DFT results

SiO2/4H-SiC(11-20) stack, C atom (bonded to 3 Si at 1.83 Å; 2.1 Å from the defect's centre; 5.3 Å into the 4H-SiC from the interface) at a Si vacancy (charge -2; spin moment 2 μB; 5.3 Å into the 4H-SiC from the interface) in a stack; HSE06 (remark: one small model of the interface); q_C (IAO, ground state) -0.87 e